Calculated properties

r-Al2Ti, gold incorporated on the aluminum sublattice (next to 8 Al and 4 Ti), 1 in 16; GGA-PBEsol; substitution energy -0.4 eV
LiNbO3-type zinc metatitanate, scandium incorporated on the zinc sublattice, 1 in 8; optB86b-vdW (remark: doubtful: it includes the strain energy of another functional's geometry); substitution energy -4.2 eV
RhMo3Nb4 (Pmmm, No. 47), tungsten incorporated on the niobium sublattice (next to 4 Mo and 4 Rh), 1 in 16; mBEEF (remark: doubtful: it includes the strain energy of another functional's geometry); substitution energy 0.8 eV
Ga4CaO7 (C2/c, No. 15), germanium incorporated on the oxygen sublattice (site 1 of 4), 1 in 14; N12; substitution energy 6.8 eV
Zr3HfS4Se4 (P3, No. 143), arsenic incorporated on the sulfur sublattice (next to 1 Hf and 2 Zr), 1 in 12; GGA-PBEsol (remark: doubtful: it includes the strain energy of another functional's geometry); substitution energy 2.5 eV
In2AuLa3Mg3 (P31m, No. 157), mercury incorporated on the indium sublattice, 1 in 12; GGA-PBEsol; substitution energy 0.0 eV
Ag4Y3Mg (P4/mmm, No. 123), scandium incorporated on the yttrium sublattice (site 3 of 3), 1 in 12; r2SCAN meta-GGA; substitution energy 0.3 eV
Ga2In5P4As3 (Cm, No. 8), oxygen incorporated on the phosphorus sublattice (site 3 of 4), 1 in 12; r2SCAN meta-GGA; substitution energy -0.7 eV
Sc2KRbS4 (P-6m2, No. 187), lutetium incorporated on the scandium sublattice, 1 in 8; GGA-PBEsol; substitution energy -0.3 eV
PdRaO2 (Cmcm, No. 63), nitrogen incorporated on the oxygen sublattice, 1 in 16; HSE06 hybrid DFT; substitution energy 3.7 eV
monoclinic arsenic telluride, silver incorporated on the arsenic sublattice (6-fold site), 1 in 12; rVV10 (remark: doubtful: it relaxed to a cell whose proportions differ from the given one's by over 8%); substitution energy 0.6 eV
Al5W (P6_322, No. 182), zinc incorporated on the aluminum sublattice (site 1 of 3), 1 in 40; SG4 (remark: doubtful: it includes the strain energy of another functional's geometry); substitution energy 0.5 eV
SnHgCu2S2Se2 (C2, No. 5), bromine incorporated on the sulfur sublattice, 1 in 8; MS-B86bl (remark: doubtful: it includes the strain energy of another functional's geometry); substitution energy 0.5 eV
RhMg4Ca (Pmma, No. 51), silver incorporated on the magnesium sublattice (6-fold site), 1 in 16; r²SCAN-L (remark: doubtful: it includes the strain energy of another functional's geometry); substitution energy 0.1 eV
Pt3Al (I4/mcm), Au substituting for Al, 1 in 8; HSE06 hybrid DFT (remark: doubtful: it includes the strain energy of another functional's geometry); substitution energy 4.2 eV
Al6In2AsSb7 (P3m1, No. 156), cadmium incorporated on the indium sublattice (next to 3 As and 1 Sb), 1 in 6; PET-OMat-S+D3(BJ) (machine-learned potential); substitution energy 0.4 eV